DFT results

compound, case, functional, remark, "core-level F 1s binding energy (from the vacuum level of the adsorbate-free surface, calibrated to one measured line) [eV]"
"hydroxylated monoclinic HfO2(-111), with 2.3 terminal OH and 2.3 bridging OH per nm²", "F atom (bonded to Si) of intact adsorbed SiF2, coverage 0.76 per nm²", r2SCAN ΔSCF on r2SCAN+rVV10 geometries, "its lab check passed, but had no case like this", 691.12